DFT results

With rVV10, we obtain for ZrTi4V2N7 (R3m) (remark: doubtful: it includes the strain energy of another functional's geometry) a formation energy of -1.5 eV/atom.